Computed values

r2SCAN+rVV10 predicts that BaMg$_{2}$Bi$_{2}$(0001) with a LaPt$_{2}$(111) overlayer (remark: this method failed a lab check: work of separation) has a work of interfacial separation of 1.98 J/m². r2SCAN+rVV10 predicts that the V-terminated V$_{2}$AlC(0001)–K(110) interface has a work of separation (WoS) of 1.22 J/m², an adhesion work (no more than twice the surface energy of the metal) of 0.26 J/m², a contact angle θ of 0 deg and an interlayer distance at the interface of 3.12 Å.